an isolated pair of neutral Cd and Ba atoms, lowest electronic state found, relative to the separate atoms
functional: scalar-relativistic PBE0
remark: not checked against measurements
interaction potential at an internuclear distance of 2.4 Å: 2.564 eV
interaction potential at an internuclear distance of 2.6 Å: 1.481 eV
interaction potential at an internuclear distance of 2.8 Å: 0.841 eV
interaction potential at an internuclear distance of 3 Å: 0.516 eV
interaction potential at an internuclear distance of 3.25 Å: 0.216 eV
interaction potential at an internuclear distance of 3.5 Å: 0.013 eV

an isolated pair of neutral Ti and Bi atoms, lowest electronic state found, classical scattering by the repulsive part of the potential, Bi striking Ti at rest, by laboratory energy
functional: scalar-relativistic r2SCAN
remark: not checked against measurements
nuclear stopping cross-section S$_n$(E) at E = 537 eV: 824 eV Å²
nuclear stopping cross-section S$_n$(E) at E = 1610 eV: 1510 eV Å²
nuclear stopping cross-section S$_n$(E) at E = 5366 eV: 2690 eV Å²
nuclear stopping cross-section S$_n$(E) at E = 16098 eV: 4280 eV Å²

gaseous CoO(OH)⁺, cation of: hydroxooxocobalt
functional: ωB97M-V//ωB97X-D3(BJ)
remark: a ground state's spin is unsure; spin-contaminated
multiplicity of the most stable spin state: 4

antiparallel bilayer of ZrS2 on GaSe midway between AbbA BaC and AbbA CbA stacking, registry given bottom first, anions in caps, strained to a shared lattice constant a
functional: rev-vdW-DF2
remark: not checked against measurements; sensitive to the choice of valence shells
E − E(AbbA BaC): 5.50 meV per unit cell
interlayer gap Δz between the interfacial atomic planes: 3.186 angstrom

gas-phase dissociative electron attachment e⁻ + Si(vinyl)Cl3 → SiCl3⁻ + C2H3
functional: CCSD(T)//ωB97X-D3(BJ)
remark: not checked against measurements
thermochemical onset at 0 K: 1.41 eV

missing O atom near the interface of an Al$_2$O$_3$ film on Al$_{0.25}$Ga$_{0.75}$N(0001), interface 2, Al$_{0.25}$Ga$_{0.75}$N (000-1) (N face)/amorphous Al$_2$O$_3$, d = 1.1 Å into the Al$_2$O$_3$, site bonded to 3 Al atoms
functional: HISS
remark: one site in one model; the glass itself may hold the carrier; the defect moves or rebonds away from this site; the same calculation in HSE06 missed its lab check
0/-1 trap level above the Al$_{0.25}$Ga$_{0.75}$N valence band edge: 4.50 eV

zinc blende GaN with B on 20.8% of the cation sites, stress-free, one quasi-random Ga38B10N48 cell
functional: PBEsol
remark: not checked against measurements
lattice constant a: 4.318 angstrom

SF6 adsorbed on Si(100)-(2×1), with one OH and one H on each dimer, and every OH on the same side of the row, coverage 0.85 per nm², intact
functional: RPBE-D3//r2SCAN+rVV10
remark: not checked against measurements; at best metastable, as a reacted form is lower in r2SCAN+rVV10
binding energy to the surface (negative if bound): -0.17 eV

a-InGaZnO$_4$ at a low density of 5.53 g/cm³, Zn atom (bonded to 4 O; 3.15 Å from the defect) at interstitial H (charge -1; as H on metal; nearest metals Zn at 1.6 Å, Zn at 1.7 Å, Zn at 2.5 Å, Zn at 2.9 Å and Zn at 3.1 Å)
functional: r2SCAN
remark: not checked against measurements; a learned potential made the glass; usually not the lowest form at this charge; includes a lasting rearrangement of the glass; without the cell's charged background, about 0.2 eV higher per unit of positive charge; with the core hole its sign may differ
Zn 1s binding energy shift in the initial-state approximation, relative to the Zn mean in the pristine film: -0.27 eV
change in the atom's initial-state Zn 1s binding energy on introducing the defect: -0.28 eV

clean Ru(0001) surface, reaction AcOH → C2H3O2* + H* (by C-H scission; AcOH = acetic acid), slab cell with a surface area of 1.01 nm²
functional: optB88-vdW//r2SCAN+rVV10
remark: not checked against measurements
E(adsorbed products) − E(separated reactants), with the surface annealed: -1.20 eV

transition state of the gas-phase reaction HfCp2Cl2 + C6H5OH → Hf(OC6H5)Cp2Cl + HCl, singlet path; second reactant: a molecular model of a phenolic hydroxyl; surface modeled: an oxidised carbon mask, or a resist
functional: ωB97X-D3(BJ)
r_Hf–Cl (breaking bond): 3.38 angstrom
Mayer bond order of the breaking Hf–Cl bond: 0.38
r_H–O (breaking bond): 1.07 angstrom
Mayer bond order of the breaking H–O bond: 0.64
Hf-O distance (forming bond): 2.20 angstrom
Mayer bond order of the forming Hf-O bond: 0.49

non-crystalline In$_2$O$_3$, O atom (neighbours In at 2.08 Å (which has 5 O), In at 2.20 Å (6 O), In at 2.29 Å (5 O), In at 2.33 Å (6 O)), quenched structure 1 without defects, reorganized into a lower-energy form, spectrum broadened by 1 eV, energy scale aligned using the measured ZnO peak
functional: r2SCAN with half a core hole
remark: not checked against measurements; a learned potential made the glass
O K-edge absorption cross section at the 1st of 3 peaks: 1.38 Mb
σ$_{abs}$ at O K-edge peak 2 of 3: 0.88 Mb
oxygen K-edge X-ray absorption cross section at peak 3 of 3: 0.37 Mb

SiOCH, modeled as methylated amorphous SiO$_2$ with 2.8 Si-CH$_3$ and 1.4 OH per nm², bis(2,4-dimethylpentadienyl)ruthenium adsorbed on a full inhibitor layer of (dimethylamino)trimethylsilane (bound by SiMe3(NMe2) + H* → SiC3H9* + C2H7N; 0.7 per nm²), slab cell with a surface area of 1.45 nm²
functional: transition-state theory on optB88-vdW//r2SCAN+rVV10
remark: not checked against measurements; one patch of a glass that a learned potential made; the slab may have a lower form; with estimated vibrations
decadic logarithm of the molecular desorption rate constant in s⁻¹ at 150 °C: 9.5
decadic logarithm of the molecular desorption rate constant in s⁻¹ at 250 °C: 11.3
decadic logarithm of the molecular desorption rate constant in s⁻¹ at 350 °C: 12.5

gas-phase ion-pair formation e⁻ + dmbd → CH3CCH2⁺ + CH3CCH2⁻ + e⁻, parent molecule: 2,3-dimethyl-1,3-butadiene
functional: PBE0-D3(BJ)//ωB97X-D3(BJ)
remark: not checked against measurements
thermochemical onset at 0 K: 11.53 eV

non-crystalline Ga$_2$O$_3$, O atom (bonded to 3 Ga at 1.86 to 1.97 Å), quenched, defect-free, sample ID 1
functional: r2SCAN with semicore states
remark: such values missed their lab check; a learned potential made the glass
NQCC C_Q for ¹⁷O: 3.77 MHz

amorphous In-Ga-Zn-O (In:Ga:Zn = 1:2:1), O atom (neighbours Ga at 1.87 Å (which has 4 O), In at 2.11 Å (5 O), In at 2.22 Å (6 O), In at 2.58 Å (4 O); 2.07 Å from the defect) at an O vacancy (charge 0; the missing O was bonded to 3 In and 1 Ga; nearest metals In at 1.3 Å, Ga at 2.0 Å, In at 2.4 Å, In at 2.5 Å and Zn at 3.1 Å)
functional: r2SCAN ΔSCF
remark: not checked against measurements; a learned potential made the glass
oxygen 1s core-level binding energy minus its mean value in the film without defects: 0.24 eV